Computed values

At the r2SCAN+rVV10 level, GeSc2SeTe3 in R3m, no. 160 shows a density ρ of 5.186 g/cm³, an average nearest-neighbour interatomic distance of 2.778 Å, a lattice parameter along the a axis of 4.022 Å, a c-axis lattice parameter of 42.81 Å and an average Sc-site bond length (6 nearest neighbors) of 2.875 Å.